Simulation summary

Ba2 Bi1 Cu3 O6 (P4/mmm), (101) surface, thickness t = 7.3 Å by DFT-PBEsol -> density of states within about 0.2 eV of the Fermi level 0.517 states/eV per atom
Au1 Nb1 Ru1 (Cmcm), (100) surface, thickness t = 7.6 Å by vdW-DF -> density of states within about 0.2 eV of the Fermi level 0.910 states/eV per atom
Au1 Pd2 Zr2 (Cmcm), (001) surface, thickness t = 7.3 Å by DFT-HSE06 -> density of states within about 0.2 eV of the Fermi level 0.487 states/eV per atom
NiAuSn4 (P4/mmm), (101) surface, 11.2 Å film by DFT-HSE06 (remark: doubtful) -> density of states within about 0.2 eV of the Fermi level 0.359 states/eV per atom
Co2 Ni2 Ru3 (R-3m), (0001) surface, thickness t = 14.3 Å by BEEF-vdW -> density of states within about 0.2 eV of the Fermi level 1.590 states/eV per atom, spin polarisation near the Fermi level -3.03 %, largest spin moment on one atom 1.351 μB
Mo1 V8 (I4/mmm), (101) surface, thickness t = 11.3 Å by r2SCAN+SOC -> density of states within about 0.2 eV of the Fermi level 1.275 states/eV per atom
Ge1 Ir2 La1 P1 (P4/nmm), (100) surface, thickness t = 6.2 Å by DFT-HSE06 -> density of states within about 0.2 eV of the Fermi level 0.488 states/eV per atom
Ba1 Ga1 Zn1 (Pnma), (010) surface, thickness t = 7.3 Å by vdW-DF-cx -> density of states within about 0.2 eV of the Fermi level 0.754 states/eV per atom
Al3 Co1 Ni2 Zr3 (P-62m), (10-10) surface, thickness t = 11.7 Å by DFT-HSE06 -> density of states within about 0.2 eV of the Fermi level 0.529 states/eV per atom
Cu1 La1 Ni1 Si2 (P4/nmm) by r2SCAN+rVV10 -> density of states within about 0.2 eV of the Fermi level 0.363 states/eV per atom
MgRh3In2 (P-3m1), (11-20) surface, 8.9 Å film by HISS -> density of states within about 0.2 eV of the Fermi level 0.291 states/eV per atom
Cu3 Ni1 Si2 Sr2 (P3m1), (11-20) surface, thickness t = 6.1 Å by r2SCAN+rVV10 -> density of states within about 0.2 eV of the Fermi level 0.639 states/eV per atom
As1 Sc2 (P-62m), (10-10) surface, thickness t = 6.3 Å by r2SCAN+rVV10 -> density of states within about 0.2 eV of the Fermi level 1.054 states/eV per atom
Ca1 Sr8 (I4/mmm), (001) surface, thickness t = 5.9 Å by BLYP (remark: doubtful) -> density of states within about 0.2 eV of the Fermi level 1.405 states/eV per atom
Cu1 F6 Ni1 (R-3), (11-20) surface, thickness t = 12.2 Å by DFT-r2SCAN (remark: doubtful: the cells may be in different spin or electronic states, so their differences needn't come from the stated change) -> density of states within about 0.2 eV of the Fermi level 0.180 states/eV per atom, spin polarisation near the Fermi level 30.33 %
Au1 La3 Zn2, film, in (110) orientation,, approx. thickness 8 Å, Hg instead of the outermost Au by DFT-PBEsol -> density of states within about 0.2 eV of the Fermi level 1.104 states/eV per atom
Mg3 Rh4 W1 (I4/mmm), (100) surface, thickness t = 6.5 Å by DFT-r2SCAN -> density of states within about 0.2 eV of the Fermi level 0.537 states/eV per atom
Ge5 Y2 (Pmmn), (100) surface, thickness t = 7.8 Å by DFT-HSE06 (remark: doubtful) -> density of states within about 0.2 eV of the Fermi level 0.233 states/eV per atom
Co5 Se8 (F-43m), (001) surface, thickness t = 9.7 Å by DFT-PBEsol -> density of states within about 0.2 eV of the Fermi level 0.699 states/eV per atom
Hf2 Te1, film, in (100) orientation,, approx. thickness 8 Å, Ti instead of the outermost Hf by DFT-PBEsol -> density of states within about 0.2 eV of the Fermi level 1.008 states/eV per atom, spin polarisation near the Fermi level 1.15 %, largest spin moment on one atom 0.282 μB
Au4 Cu2 Sr3 (C2/m), (001) surface, thickness t = 8.4 Å by DFT-HSE06 (remark: doubtful) -> density of states within about 0.2 eV of the Fermi level 0.316 states/eV per atom
La2 N1 Te1 (P4/nmm) by r2SCAN+D3(BJ) -> density of states within about 0.2 eV of the Fermi level 0.462 states/eV per atom
Ni2 Si1 (Fm-3m), (111) surface, thickness t = 6.1 Å by DFT-HSE06 -> density of states within about 0.2 eV of the Fermi level 0.179 states/eV per atom
Ir3 Sc2 Y1 (P4/mmm) by SOGGA (remark: doubtful) -> density of states within about 0.2 eV of the Fermi level 0.291 states/eV per atom